{"compound": "Sr4NF5", "space_group": "Immm, #71", "method": "r²SCAN + SOC", "spin splitting of the valence band [meV]": 0.00, "valence-band spin-splitting strength αv [eV Å]": 0.00, "conduction band spin-splitting energy [meV]": 0.00, "spin-splitting strength α in the conduction band [eV Å]": 0.00}
{"compound": "Mg2TlCs3Br8", "space_group": "P-3m1, #164", "method": "r²SCAN + SOC", "spin splitting of the valence band [meV]": 0.00, "valence-band spin-splitting strength αv [eV Å]": 0.00, "conduction band spin-splitting energy [meV]": 0.00, "spin-splitting strength α in the conduction band [eV Å]": 0.00}
{"compound": "PdSeS", "space_group": "P212121", "method": "r²SCAN + SOC", "spin splitting of the valence band [meV]": 0.00, "valence-band spin-splitting strength αv [eV Å]": 0.07, "conduction band spin-splitting energy [meV]": 9}
{"compound": "C16H18N4S2", "space_group": "P21/c, #14", "method": "r²SCAN + SOC", "spin splitting of the valence band [meV]": 0.00, "valence-band spin-splitting strength αv [eV Å]": 0.00, "conduction band spin-splitting energy [meV]": 0.00, "spin-splitting strength α in the conduction band [eV Å]": 0.00}
{"compound": "Cs2AgZnS5C5N5", "space_group": "Pmn21, #31", "method": "r²SCAN + SOC", "spin splitting of the valence band [meV]": 1, "conduction band spin-splitting energy [meV]": 0.00}
{"compound": "filled skutterudite Os4ThP12", "method": "r²SCAN + SOC", "spin splitting of the valence band [meV]": 0.00, "valence-band spin-splitting strength αv [eV Å]": 0.00, "conduction band spin-splitting energy [meV]": 0.00, "spin-splitting strength α in the conduction band [eV Å]": 0.00}
{"compound": "Au2KF7", "space_group": "C2/c, #15", "method": "r²SCAN + SOC", "spin splitting of the valence band [meV]": 0.00, "valence-band spin-splitting strength αv [eV Å]": 0.00, "conduction band spin-splitting energy [meV]": 0.00, "spin-splitting strength α in the conduction band [eV Å]": 0.00}
{"compound": "Sr6P2NBr3", "space_group": "C2/m, #12", "method": "r²SCAN + SOC", "spin splitting of the valence band [meV]": 0.00, "valence-band spin-splitting strength αv [eV Å]": 0.00, "conduction band spin-splitting energy [meV]": 0.00, "spin-splitting strength α in the conduction band [eV Å]": 0.00}
{"compound": "SrLi2P2O7", "space_group": "R32, #155", "method": "r²SCAN + SOC", "spin splitting of the valence band [meV]": 9, "conduction band spin-splitting energy [meV]": 0.00}
{"compound": "C9H7N3", "space_group": "P-1, #2", "method": "r²SCAN + SOC", "spin splitting of the valence band [meV]": 0.00, "valence-band spin-splitting strength αv [eV Å]": 0.00, "conduction band spin-splitting energy [meV]": 0.00, "spin-splitting strength α in the conduction band [eV Å]": 0.00}
{"compound": "PbSrF4", "space_group": "P4/mmm, #123", "method": "r²SCAN + SOC", "spin splitting of the valence band [meV]": 0.00, "valence-band spin-splitting strength αv [eV Å]": 0.00, "conduction band spin-splitting energy [meV]": 0.00, "spin-splitting strength α in the conduction band [eV Å]": 0.00}
{"compound": "In4BiNaS8", "space_group": "R3m, #160", "method": "r²SCAN + SOC", "spin splitting of the valence band [meV]": 3, "conduction band spin-splitting energy [meV]": 0.00, "spin-splitting strength α in the conduction band [eV Å]": 0.05}
{"compound": "Na3H2F", "space_group": "C2/c, #15", "method": "r²SCAN + SOC", "spin splitting of the valence band [meV]": 0.00, "valence-band spin-splitting strength αv [eV Å]": 0.00, "conduction band spin-splitting energy [meV]": 0.00, "spin-splitting strength α in the conduction band [eV Å]": 0.00}
{"compound": "RbPbSbBr6", "space_group": "P312", "method": "r²SCAN + SOC", "spin splitting of the valence band [meV]": 12, "valence-band spin-splitting strength αv [eV Å]": 0.09, "conduction band spin-splitting energy [meV]": 0.00, "spin-splitting strength α in the conduction band [eV Å]": 0.07}
{"compound": "Zn3La4O9", "space_group": "Pnma, #62", "method": "r²SCAN + SOC", "spin splitting of the valence band [meV]": 0.00, "valence-band spin-splitting strength αv [eV Å]": 0.00, "conduction band spin-splitting energy [meV]": 0.00, "spin-splitting strength α in the conduction band [eV Å]": 0.00}
{"compound": "InLi4F7", "space_group": "F-43m, #216", "method": "r²SCAN + SOC", "spin splitting of the valence band [meV]": 0.00, "conduction band spin-splitting energy [meV]": 0.00}
{"compound": "C18H18O6Zn", "space_group": "C2, #5", "method": "r²SCAN + SOC", "spin splitting of the valence band [meV]": 0.00, "conduction band spin-splitting energy [meV]": 0.00}
{"compound": "TaSrKS4", "space_group": "P21/m, #11", "method": "r²SCAN + SOC", "spin splitting of the valence band [meV]": 0.00, "valence-band spin-splitting strength αv [eV Å]": 0.00, "conduction band spin-splitting energy [meV]": 0.00, "spin-splitting strength α in the conduction band [eV Å]": 0.00}
{"compound": "C14H8S2", "space_group": "P21/c, #14", "method": "r²SCAN + SOC", "spin splitting of the valence band [meV]": 0.00, "valence-band spin-splitting strength αv [eV Å]": 0.00, "conduction band spin-splitting energy [meV]": 0.00, "spin-splitting strength α in the conduction band [eV Å]": 0.00}
{"compound": "TlPF6", "space_group": "R-3, #148", "method": "r²SCAN + SOC", "spin splitting of the valence band [meV]": 0.00, "valence-band spin-splitting strength αv [eV Å]": 0.00, "conduction band spin-splitting energy [meV]": 0.00, "spin-splitting strength α in the conduction band [eV Å]": 0.00}
{"compound": "VSbO4", "space_group": "Pnna", "method": "r²SCAN + SOC", "spin splitting of the valence band [meV]": 0.00, "valence-band spin-splitting strength αv [eV Å]": 0.00, "conduction band spin-splitting energy [meV]": 0.00, "spin-splitting strength α in the conduction band [eV Å]": 0.00}
{"compound": "Cs2S", "space_group": "P63/mmc, #194", "method": "r²SCAN + SOC", "spin splitting of the valence band [meV]": 0.00, "valence-band spin-splitting strength αv [eV Å]": 0.00, "conduction band spin-splitting energy [meV]": 0.00, "spin-splitting strength α in the conduction band [eV Å]": 0.00}
{"compound": "C13H10BrNO2", "space_group": "P-1, #2", "method": "r²SCAN + SOC", "spin splitting of the valence band [meV]": 0.00, "valence-band spin-splitting strength αv [eV Å]": 0.00, "conduction band spin-splitting energy [meV]": 0.00, "spin-splitting strength α in the conduction band [eV Å]": 0.00}
{"compound": "NpSrLiO5", "space_group": "C2/c, #15", "method": "r²SCAN + SOC", "spin splitting of the valence band [meV]": 0.00, "valence-band spin-splitting strength αv [eV Å]": 0.00, "conduction band spin-splitting energy [meV]": 0.00, "spin-splitting strength α in the conduction band [eV Å]": 0.00}
{"compound": "C22H20N6NiS4", "space_group": "P-1", "method": "r²SCAN + SOC", "spin splitting of the valence band [meV]": 0.00, "valence-band spin-splitting strength αv [eV Å]": 0.00, "conduction band spin-splitting energy [meV]": 0.00, "spin-splitting strength α in the conduction band [eV Å]": 0.00}
{"compound": "BiSeAt", "space_group": "P3m1, #156", "method": "r²SCAN + SOC", "spin splitting of the valence band [meV]": 0.00, "conduction band spin-splitting energy [meV]": 450, "spin-splitting strength α in the conduction band [eV Å]": 4.3}
{"compound": "TlPdInF6", "space_group": "C2", "method": "r²SCAN + SOC", "spin splitting of the valence band [meV]": 21, "conduction band spin-splitting energy [meV]": 20}
{"compound": "C10H8N6", "space_group": "P21, #4", "method": "r²SCAN + SOC", "spin splitting of the valence band [meV]": 0.00, "conduction band spin-splitting energy [meV]": 0.00}
{"compound": "C10H7BrClNO", "space_group": "P-1, #2", "method": "r²SCAN + SOC", "spin splitting of the valence band [meV]": 0.00, "valence-band spin-splitting strength αv [eV Å]": 0.00, "conduction band spin-splitting energy [meV]": 0.00, "spin-splitting strength α in the conduction band [eV Å]": 0.00}
{"compound": "Nb3SeIBr3Cl3", "space_group": "P3m1, #156", "method": "r²SCAN + SOC", "spin splitting of the valence band [meV]": 13, "valence-band spin-splitting strength αv [eV Å]": 0.06, "conduction band spin-splitting energy [meV]": 0.00}
{"compound": "Hg11Ga4As4Br16", "space_group": "C2/m", "method": "r²SCAN + SOC", "spin splitting of the valence band [meV]": 0.00, "valence-band spin-splitting strength αv [eV Å]": 0.00, "conduction band spin-splitting energy [meV]": 0.00, "spin-splitting strength α in the conduction band [eV Å]": 0.00}
{"compound": "TiTl3Sb3S8", "space_group": "R-3m, #166", "method": "r²SCAN + SOC", "spin splitting of the valence band [meV]": 0.00, "valence-band spin-splitting strength αv [eV Å]": 0.00, "conduction band spin-splitting energy [meV]": 0.00, "spin-splitting strength α in the conduction band [eV Å]": 0.00}